RPBE//rev-vdW-DF2 run on OH/Rh(111) (methylcyclopentadienyl precoverage 1.9 nm⁻²), 1.57 nm² of surface per periodic cell (remark: the same calculation in rev-vdW-DF2 missed its lab check on clean surfaces) finished: formation energy with H2O(g) and H2(g) as reference states = 0.50 eV
rev-vdW-DF2 run on CF3C(O)CO/Ir(100) (remark: this method missed its lab check) finished: E_form using H2O, CH4, HF and H2 gases as references = 5.23 eV